Simulation summary

chlorine-transfer step Cp2ScCl* + Al(CH3)3* → Cp2Sc* + Al(CH3)3Cl* on Al3Sc(111) with Al/Sc termination by rev-vdW-DF2 (remark: this method missed its lab check; a lower path, on which other bonds change too, may exist; only an estimate, as no saddle converged) → activation barrier from the separately adsorbed reactants 0.62 eV